Simulation summary

DFT-r2SCAN run on a-Ga-Zn-O (cation ratio Ga:Zn = 1:1), O atom (bonded to 2 Ga and 1 Zn; 3.06 Å from the defect) at an O vacancy holding one H (charge +1; as H on metal; the missing O was bonded to 2 Ga and 1 Zn; nearest metals Ga at 1.8 Å, Zn at 2.1 Å, Ga at 2.8 Å, Zn at 2.9 Å and Ga at 3.2 Å) (remark: such values missed their lab check; a learned potential made the glass) finished: ¹⁷O quadrupolar coupling constant C_Q = 6.00 MHz, EFG tensor asymmetry = 0.14
rev-vdW-DF2 run on reaction Si3H8* → SiH3SiH2* + SiH3* on Ni/Si-terminated NiSi(111) precovered with 1.9 dmap per nm², 1.54 nm² cell, dmap: 1-dimethylamino-2-propoxide (remark: this method missed its lab check on clean surfaces' barriers; the layer has a lower arrangement that the search missed; getting through the layer probably has a higher barrier; only an estimate, as no saddle converged) finished: Ea,rev (from separately adsorbed products) = 1.77 eV, energy of the activated complex relative to the reactant in the gas phase = -0.05 eV
ωB97M-V/SMD//B3LYP-D4 with 12 explicit outer waters run on single-electron reduction [VOF(OH)(H2O)3] → [VF(OH)3(H2O)2]⁻ in aqueous solution (remark: the method's mean absolute error on like measurements is 0.19 V; a structure keeps a stray imaginary mode) finished: standard reduction potential on the SHE scale = 0.05 V
HSE06 on r2SCAN geometries run on a-In-Zn-O (cation ratio In:Zn = 2:1), O atom (bonded to 2 In and 1 Zn; 2.10 Å from the defect) at interstitial H (charge -1; as a hydroxyl; nearest metals Zn at 2.4 Å, Zn at 2.5 Å, Zn at 2.5 Å, Zn at 2.6 Å and In at 3.0 Å) (remark: such values missed their lab check; a learned potential made the glass; it may ionize in a larger cell; metals trap two of the electrons, and in HSE06 such forms are almost never as stable as charge +1) finished: ¹⁷O quadrupolar coupling constant C_Q = 4.48 MHz
r2SCAN+rVV10 run on OH-functionalized amorphous InGaZnO4 (6.9 groups/nm²), reaction O-H* + ZrCl4 → O-ZrCl3* + HCl (first ligand exchange), slab area 1.16 nm² per cell (remark: one patch of a glass that a learned potential made; other bonds change too) finished: saddle-point distance R(H···Cl) of the bond formed in the reaction = 1.50 Å, saddle-point distance R(Zr···O) of the bond formed in the reaction = 2.01 Å, TS bond length of the scissile O-H bond = 1.26 Å, TS bond length of the scissile Zr-Cl bond = 3.39 Å, lower bound on the imaginary barrier frequency ω‡ = 266 cm^-1
HSE06 on r2SCAN+rVV10 geometries run on Gd-doped antipolar orthorhombic Pbca Hf0.25Zr0.75O2 with 12.5% Gd on the cation sites and 3.12% charge-compensating O vacancies on the O sites, zero external stress, random alloy modelled by one Zr21Hf7Gd4O62 SQS (remark: not checked against measurements; the polar phase is strongly distorted; a more distorted form of the stress-free polar phase is lower; 4f levels left out) finished: highest occupied state relative to that of the ferroelectric Pca2_1 phase (anion alignment) = -0.14 eV, conduction-band offset relative to the polar Pca21 phase (anion-aligned) = -0.08 eV
DFT-HSE06 run on monoclinic HfO2 (P21/c), Sr on Hf's site next to a vacancy of O, on the O site with 3 Hf neighbours at a mean 2.08 Å, net spin 0 μB at charge +2 and 1 μB at charge +1, in a metastable form at charge +1 (remark: one charge is never the lowest (negative U); the host also self-traps holes; such energies were too low in their lab check) finished: Eem for hole capture at q = +1 (vertical, if radiative) = 2.55 eV, vertical valence-band-to-defect transition energy, initial charge +2 = 5.12 eV
ωB97X-D3(BJ) run on entrance-channel complex of the gas-phase GeH2Cl2 + AlH3 → GeH3Cl + AlH2Cl exchange reaction, spin multiplicity 1 finished: molar entropy at 298 K and 1 bar referenced to the isolated reactants = -131.1 J/(mol K), sum of Hirshfeld atomic charges Σq over the fragment from reactant 1 = 0.20 e
PBEsol ΔSCF on r2SCAN+rVV10 geometries run on bare NiAl(110) surface, Cl atom (bonded to W, and to Al of the surface; Cl-W 2.43 Å, Cl-surface Al 2.34 Å; one of 2 alike) of intact adsorbed WOCl4, coverage 1.08 × 10¹⁴ cm⁻² (remark: not checked against measurements; partly dissociated, with a bond stretched by over 18%) finished: BE(Cl 2p3/2) + Φ(adsorbate-free surface) − BE(Cl 2p3/2, Cl bonded to W in WOCl4 gas) = -2.20 eV
DFT-HSE06 run on hydrogen interstitial (H_i) in a-In-Hf-Zn-O with In:Hf:Zn = 3:1:2, averaged over sites (remark: a learned potential made the glass; not checked against measurements; leaves out levels buried in the valence band, so may be too shallow; some of its traps are shallow in r2SCAN, and may ionise in a larger cell) finished: occupied Kohn–Sham defect level relative to the CBM, q = -1, hydroxyl beside two trapped electrons = -1.11 eV
DFT-r2SCAN run on WO3 (P21/c), Mn on W's site finished: d_min(Mn–O), q = -2 = 1.77 Å, displacement of Mn from the lattice site in charge state -2 = 0.07 Å, d_min(Mn–O), q = -4 = 1.78 Å, displacement of Mn from the lattice site in charge state -4 = 0.10 Å
RPBE run on single Co adatom on uncoated IrO2(110), unreacted with the surface (remark: the same calculation in r2SCAN+rVV10 missed its lab check; may include a change of the surface itself; the thin slab distorts) finished: adatom adsorption energy vs. free atom, sign chosen so that positive means bound = 3.11 eV
r2SCAN+rVV10 run on hydroxylated In2O3(111) (bixbyite) carrying 3.4 bridging OH groups per nm², etch step *In + *OH + HF(g) + HF(g) → *In-F + HF(g) + H2O(g) (HF turning OH into H2O, with a second HF as the proton's relay), supercell cross-section 1.78 nm² (remark: not checked against measurements; a barrierless path may exist; a higher saddle may lie on the way; the saddle covers only a later part of the step; the saddle covers only part of the step; the saddle may be that of another motion) finished: Ea,rev (from adsorbed products) = 0.07 eV
PBEsol on HSE06 geometries run on magnesium oxide (No. 225), N-Ti pair (N(O)–Ti(Mg)), charge 0, spin 1/2, about C4v symmetry, nucleus: Ti with 1 N at 1.89 Å and 5 O at 2.13 to 2.20 Å, part of the defect and with the most spin (remark: transition-metal guests' couplings missed their lab check; much of the isotropic part may be the PAW potential's error; the orbital term is left out, and may be large) finished: ⁴⁷Ti isotropic hyperfine coupling constant = 38.7 MHz
LAK on r2SCAN geometries run on amorphous 2:1:2 indium-gallium-zinc oxide, O atom (bonded to 2 In and 1 Zn at 2.01 to 2.06 Å), defect-free quenched configuration #6 (remark: such values missed their lab check; a learned potential made the glass) finished: ¹⁷O quadrupolar coupling constant C_Q = 3.42 MHz
rev-vdW-DF2 run on bare Pt(111), ordered monolayer of the thiol C7H8S (R-SH → RS* + ½ H2, R = benzyl), 3.75 molecules per nm², 1 per cell (remark: this kind of calculation missed its lab check; such tilts were far too large) finished: tilt angle of the tails relative to the surface normal = 45 °